## amorphous Si2N2O substrate exposing 1.7 NH2, 3.4 OH and 3.4 NH sites per square nanometer, reaction N-H* + Ru(tmm)(CO)3 → N-Ru(CO)3(tmm·H)* (Ru(tmm)(CO)3 = tricarbonyl(trimethylenemethane)ruthenium), 1.18 nm² periodic slab, gas held at 10 Pa
transition-state theory on rev-vdW-DF2//r2SCAN+rVV10 results
remark: this method missed its lab check on sticking probabilities; a lower path may exist; its edge-sharing tetrahedra may be unusually reactive; one patch of a glass that a learned potential made; the product can fall back, so it assumes a further step that takes 1 s; the slab has a lower form; with estimated vibrations
log₁₀ of the net reaction rate per surface site (s⁻¹) at 150 °C, side reactions ignored: -18.5
log₁₀ of the net reaction rate per surface site (s⁻¹) at 250 °C, side reactions ignored: -17.6
log₁₀ of the net reaction rate per surface site (s⁻¹) at 350 °C, side reactions ignored: -17.0
log₁₀ of the net reaction rate per surface site (s⁻¹) at 450 °C, side reactions ignored: -16.6

## Ta (Im-3m, no. 229), substrate-free layer, 1.17 nm thick, parallel to the (110) plane, thickness: 5 atomic layers, adsorbate: O (ordered, top side only), coverage: 6.5 atoms/nm²
RPBE on rescaled r2SCAN geometries results
remark: not checked against measurements
[E(slab + n O) − E(slab) − (n/2) E(O2)]/n without ZPE: -4.43 eV

## rutile SnO2 (P42/mnm), Sb on Sn's site
DFT-HSE06 results
nearest-neighbour Sb–O distance, charge state +1: 1.99 Å
displacement of Sb from the lattice site in charge state +1: 0.00 Å

## bare α-Al2O3(0001), N atom (bonded to 3 Si, and to Al of the surface) of intact adsorbed trisilylamine, coverage 0.73 per nm²
r2SCAN ΔSCF on r2SCAN+rVV10 geometries results
remark: not checked against measurements; at best metastable, as a reacted form is lower
N 1s core-level shift with respect to N bound to 3 Si atoms in gaseous SiH3(NSi2H6): -0.74 eV
ΔBE_initial(N 1s) vs. N bonded to 3 Si in SiH3(NSi2H6)(g): 0.36 eV
final-state contribution to the N 1s core-level shift relative to N bonded to 3 Si in gas-phase SiH3(NSi2H6): -1.10 eV

## ScAl7N8 (Cm), interstitial Ta, an ordered alloy
r2SCAN with HSE06 band edges results
remark: a lower state may be missing; an unsure finite-size correction; such peaks were too low in GaN
emission peak energy for radiative hole capture in charge state +2: 2.14 eV

## low quartz (SiO2), Li_{i} defect, spin magnetic moments of 0 and 1 μB in charge states +1 and 0, respectively
HISS results
remark: one charge is never the lowest (negative U)
ΔQ (+1/0): 4.71 amu^½ Å
max. atomic displacement, +1/0: 0.55 Å

## amorphous InGaZnO4 of low density (5.24 g/cm³), In atom (neighbours O at 2.08, 2.10, 2.14, 2.20, 2.46 and 2.61 Å; nearest metal Ga at 3.03 Å; 4.34 Å from the defect) at an O vacancy (charge +1; the missing O was bonded to 2 In and 1 Zn; nearest metals Zn at 1.9 Å, In at 2.3 Å, In at 2.5 Å, Ga at 3.1 Å and Ga at 3.8 Å)
HSE06 on r2SCAN geometries results
remark: a learned potential made the glass; this form is never the stable one in HSE06
integrated s spin density within the atom's PAW sphere: 0.006 electrons
np↑ − np↓ within the atomic PAW sphere: 0.003 electrons
d spin density integrated over the atom's PAW sphere: 0.000 electrons

## amorphous Si3N4 with surface densities of 4.3 NH2 and 4.3 NH per nm², reaction N-H* + HfCl4 → N-HfCl3* + HCl at a full inhibitor layer of acetylacetone (enol) (bound by Hacac + NH2* → C5H7O2* + NH3; 3.4 per nm²), slab cell with a surface area of 1.16 nm²
rev-vdW-DF2//r2SCAN+rVV10 results
remark: not checked against measurements; an unconfirmed saddle; its edge-sharing tetrahedra may be unusually reactive; one patch of a glass that a learned potential made; the slab has a lower form
apparent barrier (transition state vs. separated reactants): 1.82 eV
transition-state energy relative to the adsorbed state: 3.11 eV
change in transition-state energy on inhibition, inhibited minus uninhibited, most favourable site on each surface: 2.89 eV

## all-amorphous Al2O3-on-InGaZnO4 stack, model's 8 Ga atoms bonded to five O in the amorphous InGaZnO4 in a stack
PBEsol on HSE06 geometries results
remark: atoms' shifts narrowly missed their lab check; one small model of the interface
average initial-state Ga 2p core-level shift relative to the mean binding energy inside the amorphous InGaZnO4: -0.07 eV
min ΔEB(Ga 2p, initial state) relative to the amorphous InGaZnO4 interior mean: -0.38 eV
maximum Ga 2p binding-energy shift in the initial-state approximation, referenced to the mean in the amorphous InGaZnO4 interior: 0.20 eV

## non-crystalline HfO2, reaction Hf-O + HCl → Hf-Cl + H-O of one molecule with one Hf-O bond, at one 2.12 Å bond picked as typical, with the attacked Hf bonded to 6 O, and the leaving O to 4 Hf at angles of 89°, 102° and 137° to the bond, before the molecule comes
r2SCAN+rVV10 results
remark: a learned potential made the glass
QTAIM charge of the attacked Hf center: 2.63 e
leaving O Bader charge: -1.33 e

## perovskite CaTiO3 with 2 Ga for Ti and 1 O vacancy in 8 formula units, lowest arrangement found, stress-free, space group Pm
r2SCAN+rVV10 results
remark: not checked against measurements
VBM O fraction: 0.93
CBM Ti fraction: 0.96

## reaction [Zn(H2O)6]²⁺ + C3H3N2⁻ ⇌ [Zn(C3H4N2)(OH)(H2O)3]⁺ + 2 H2O in aqueous solution, ligand, in any protonation state: imidazole
ωB97M-V/SMD//B3LYP-D4 with no outer waters results
remark: this method missed its lab check; the method's mean absolute error on like measurements is 8.1 log units
log K for binding at 25 °C: 13.5
standard Gibbs free energy of reaction at 25 °C: -76.8 kJ/mol

## gas-phase reaction CF3CHO → CF3CO + H
PBE0-D3(BJ) results
remark: not checked against measurements
ΔrH(298 K): 373.4 kJ/mol
ΔS_reaction (T = 298 K, P = 1 bar): 119 J/(mol K)

## elementary step AlClF2* → AlF2* + Cl* at the Al/Ni-terminated (110) surface of NiAl
r2SCAN+rVV10//rev-vdW-DF2 results
remark: the same calculation in rev-vdW-DF2 missed its lab check; the saddle has no imaginary mode on a rigid slab
activation energy (Ea) relative to the adsorbed reactant state: 0.56 eV
transition-state energy referenced to the vapour-phase reactant: -1.63 eV

## non-polar orthorhombic (Pbcn) HfO2 with Ce on 6.25% of the cation sites, clamped to the polar phase's (001) plane at +2% biaxial strain, in its own lowest orientation, one quasi-random Hf30Ce2O64 cell
DFT-r2SCAN results
remark: not checked against measurements
shortest lattice parameter of the pseudocubic cell: 5.159 Å
pseudocubic lattice parameter bpc, with apc ≤ bpc ≤ cpc: 5.374 Å
length of the longest pseudocubic cell edge: 5.551 Å

## c-Si, Mg_{Si} defect, charge -1, C3v but nearly Td symmetry, atom: the defect's Mg, with 4 Si as neighbours
DFT-r2SCAN results
remark: a nearby empty level may soften the modes too much
highest single-atom vibrational wavenumber with all other atoms frozen: 309 cm-1
Einstein wavenumber along the intermediate principal axis (all other atoms fixed): 286 cm-1
Einstein wavenumber along the softest principal axis (all other atoms fixed): 248 cm-1
Einstein wavenumber ν̃_E in the stiffest direction with the remaining atoms held fixed (supercell of 64 sites, one k-point): 308 cm-1